Calculated properties

1. aminated monoclinic HfO2(001), with 3.8 bridging NH2 and 3.8 bridging OH per nm², C atom (in C7H5CoO2; bonded to O and Co, and to N of the surface) of reacted CoCp(CO)2 (turned into C7H7CoNO2 (with NH2 from the slab, on Hf)), coverage 0.95 per nm²: r²SCAN ΔSCF on r²SCAN+rVV10 geometries (remark: not checked against measurements; the surface is metastable, as it has a lower form; other products may be lower; less sure, as electrons probably drifted into a level that the hole pulls down) core-level C 1s binding-energy shift (relative to C bonded to O and Co in gaseous CoCp(CO)2) -1.31 eV, final-state (screening) part of the C 1s shift (relative to C bonded to O and Co in gaseous CoCp(CO)2) -1.50 eV
2. freestanding HfO2 membrane with (111) faces and 6 cation layers, derived from the monoclinic P21/c polymorph, 2 Hf of the second cation layer replaced by Gd, with 1 O vacancy, per 49 Å² cell, no adsorbates: PBEsol on r²SCAN+rVV10 geometries (remark: the same calculation in r2SCAN+rVV10 missed its lab check) segregation energy from the film's middle (negative if favorable) -0.578 eV per Gd
3. amorphous In-Zn oxide (In:Zn = 1:1), O atom (bonded to 1 In and 2 Zn at 1.90 to 2.13 Å), defect-free, quenched sample 6: LAK on r²SCAN geometries (remark: such values missed their lab check; a learned potential made the glass) quadrupole coupling C_Q of ¹⁷O 1.81 MHz
4. interstitial O near the a-HfO2/a-Al2O3 interface, host a-Al2O3, depth from interface 2: 5.1 Å, bonded neighbors: 2 O at q = +2, 3 Al at q = -2: r2SCAN (remark: one site in one model; a metastable level in HSE06; the defect moves or rebonds away from this site; the same calculation in HSE06 missed its lab check) transition level above valence band of amorphous HfO2 (0/-1) 1.10 eV
5. a-SiO2 with a surface fluorine concentration of 4.1 at./nm², etch step (*O)3SiF + CF2(g) → (*O)2SiF-CF2-*O (CF2 inserting into the Si-O back bond), before the step the site Si has bonds of 1.56 (to F) and 1.61, 1.62 and 1.64 Å (to O), of which the 1.62 Å one breaks, 1.45 nm² slab cell: HSE06-D3(BJ)//r²SCAN+rVV10 with a CCSD(T) cluster correction (remark: not checked against measurements; one patch of a glass that a learned potential made; one site of one small amorphous model; the surface is metastable, as it has a lower form) adsorption energy before reaction (negative if bound) -0.26 eV, reaction energy (from the separated reactants to the product) -1.08 eV
6. (10-10) face of beta-Si3N4 carrying 4.5 NH2 sites and 4.5 NH sites per nm², band of the antisymmetric N-H stretch of NH2 bonded to Si (2 modes per cell) at the reacting site after the step N-H* + HfCl4 → N-HfCl3* + HCl, simulation cell of 1.3 nm²: PBEsol (remark: not checked against measurements; the product may have lower forms; rough, from few k-points) infrared intensity (per cell, summed over both in-plane directions) 76 km/mol
7. 3C-silicon carbide (No. 216), Mn_{Si}, total spin moment of 2 μB in the +1 charge state and 3 μB in the 0 charge state: HSE06 (remark: such values missed their lab check) emission width at 0 K (hole capture at charge 0) 0.36 eV
8. F2 on p(2×1)-O/W(110), 0.5 ML O in threefold hollows, coverage 0.88 per nm², reacted: split into 2 × F (on W), 1 F-F bond opened: r²SCAN+rVV10 shortest bond from adsorbate F to surface W 2.10 Å
9. SiO2/4H-SiC(1-100) interface, O atom (bonded to 2 Si at 1.56 to 1.70 Å with an angle of 166°; 2.4 Å from the defect's centre; 3.8 Å into the amorphous SiO2 from the interface) at an O vacancy (charge +2; 2.6 Å into the amorphous SiO2 from the interface) in a stack: HSE06 ΔSCF (remark: atoms' shifts narrowly missed their lab check; one small model of the interface) core-level O 1s binding-energy shift (relative to the same atom without the defect) 2.40 eV
10. decomposition of CH2C* into CHC* and H* over the Mo/Si-terminated (110) facet of MoSi2 in its tetragonal phase: r²SCAN+rVV10//rev-vdW-DF2 (remark: not checked against measurements) reaction energy (each species adsorbed separately) 0.97 eV
11. cyclo[CCCHCH(O)CH] adsorbed on Ir(100): optB88-vdW//rev-vdW-DF2 (remark: the same calculation in rev-vdW-DF2 missed its lab check) formation energy (against H2O(g), CH4(g) and H2(g)) 5.57 eV
12. Nb-doped ferromagnetic Ni(100) (one Ni site substituted, 5.2 Å below the surface): rev-vdW-DF2 (remark: this method missed its lab check on pure metals) substitution energy (Nb taken from solid Nb, Ni returned to ferromagnetic solid Ni) -0.79 eV
13. gaseous AlCl2(NMe2), name: dichloro(dimethylamido)aluminium: binary-encounter-Bethe (BEB) theory on G0W0 levels//ωB97X-D3(BJ) (remark: not checked against measurements) total electron-impact ionization cross section at 10 eV 0.111 Å², total electron-impact ionization cross section at 12 eV 0.414 Å², total electron-impact ionization cross section at 15 eV 2.28 Å², total electron-impact ionization cross section at 20 eV 6.48 Å², total electron-impact ionization cross section at 30 eV 12.3 Å², total electron-impact ionization cross section at 50 eV 16.8 Å²
14. NH2NH adsorbed on Rh(211) precovered with 1.7 hfac per nm², 1.78 nm² cell, hfac: hexafluoroacetylacetonate: RPBE//rev-vdW-DF2 (remark: the same calculation in rev-vdW-DF2 missed its lab check on clean surfaces; the layer rearranges into a higher form than its reference, and a lower one may exist; the layer has a lower arrangement that the search missed; the search may have missed a lower arrangement of the layer; the clean surface's cell may differ in width) change in adsorption energy from the clean surface (positive if weaker) 0.33 eV
15. AuAl2 (purple plague) (No. 225), Nb diffusion by exchange with a vacancy, Al-site substitutional–vacancy pair, vacancy also on the Al site: PBEsol on r²SCAN geometries (remark: not checked against measurements; activation energies built on it missed their lab check) migration barrier (in all three dimensions) 1.46 eV, top of the highest hop in which the guest moves (above the lowest guest-vacancy pair) 1.46 eV
16. (001) surface of monoclinic WO3, bare at first, after ligand exchange of 5.5 O per nm² at a ratio of 2 Cl per O, reaction O(surface) + Cl2(g) → 2 Cl(surface) + 1/2 O2(g), cell area 1.08 nm²: rev-vdW-DF2//r²SCAN+rVV10 (remark: not checked against measurements; a rebuilt layer, which a real surface needn't reach) mean reaction energy (from zero up to this coverage) 0.63 eV